| compound | space group | system | method | result |
|---|---|---|---|---|
| Y3PtNi2 | P4/mmm | - | PBEsol | lowest q = 0 optical phonon frequency ν$_{opt}$ (minus sign if imaginary) 57.78 1/cm |
| Zn$_{2}$Cd$_{2}$SSe$_{2}$Te | Amm2 | - | PBEsol | lowest q = 0 optical phonon frequency ν$_{opt}$ (minus sign if imaginary) 36.33 1/cm |
| CsMgSbBr$_{6}$ | P312 | under an applied pressure of 3 GPa | r2SCAN | lowest q = 0 optical phonon frequency ν$_{opt}$ (minus sign if imaginary) -31.73 1/cm; mean electronic dielectric constant ε$_{∞}$ 3.751; directionally averaged long-wavelength refractive index 1.937; birefringence Δn (n$_{e}$ − n$_{o}$) -0.105 |
| Cu$_{2}$ZnGeTe$_{4}$ | I$\bar{4}$ | -2% axial strain in the [100] direction | r2SCAN | lowest q = 0 optical phonon frequency ν$_{opt}$ (minus sign if imaginary) 56.01 1/cm |
| TaNb$_{2}$CN$_{2}$ | Cm | - | PET-OMat-S (machine-learned potential) | lowest q = 0 optical phonon frequency ν$_{opt}$ (minus sign if imaginary) 175.4 1/cm |
| CsLaIn2I6 | R3 | +0.8% biaxial strain in the (0001) plane | PBEsol | lowest q = 0 optical phonon frequency ν$_{opt}$ (minus sign if imaginary) 20.90 1/cm; mean electronic dielectric constant ε$_{∞}$ 4.665; directionally averaged long-wavelength refractive index 2.160 |
| tantalum(IV) sulfide | R$\bar{3}$m | - | rVV10 | lowest q = 0 optical phonon frequency ν$_{opt}$ (minus sign if imaginary) 204.9 1/cm |
| LaScO$_{2}$Te | I4mm | - | PET-OMat-S (machine-learned potential) | lowest q = 0 optical phonon frequency ν$_{opt}$ (minus sign if imaginary) 76.82 1/cm |
| MoZn$_{2}$Al | P4/mmm | sheared by +3% between the [100] and [001] axes | PBEsol | lowest q = 0 optical phonon frequency ν$_{opt}$ (minus sign if imaginary) 167.9 1/cm |
| SrCdSi | P63/mmc | on the lattice of SrZnSi | BEEF-vdW | lowest q = 0 optical phonon frequency ν$_{opt}$ (minus sign if imaginary) 53.55 1/cm |
| Gd$_{5}$In | P4/mmm | - | SevenNet-0 (machine-learned potential) | lowest q = 0 optical phonon frequency ν$_{opt}$ (minus sign if imaginary) 26.52 1/cm |
| B19 TiPt | Pmma | - | MACE-MPA-0 (machine-learned potential) | lowest q = 0 optical phonon frequency ν$_{opt}$ (minus sign if imaginary) 64.82 1/cm |
| K$_{4}$IClBr$_{2}$ | I$\bar{4}$ | - | PET-OMat-S (machine-learned potential) | lowest q = 0 optical phonon frequency ν$_{opt}$ (minus sign if imaginary) 35.54 1/cm |
| Hf6O | P-31m | - | PBEsol | lowest q = 0 optical phonon frequency ν$_{opt}$ (minus sign if imaginary) 83.85 1/cm |
| InGa$_{2}$P$_{2}$As | I$\bar{4}$m2 | under an applied pressure of 1 GPa | PET-MAD-S 1.6 (machine-learned potential) | lowest q = 0 optical phonon frequency ν$_{opt}$ (minus sign if imaginary) 73.09 1/cm; directionally averaged lattice thermal conductivity κ$_{L}$ at 300 K 32.15 W m-1 K-1; lattice contribution to the thermal conductivity normal to the c axis at 300 K 35.07 W m-1 K-1; mean κ$_{lat}$ of the monoisotopic crystal at T = 300 K 32.78 W m-1 K-1 |
| Ag$_{3}$CuIn$_{2}$ | Pm | sheared by +1.5% between the [001] and [010] axes | PBEsol | lowest q = 0 optical phonon frequency ν$_{opt}$ (minus sign if imaginary) 60.30 1/cm |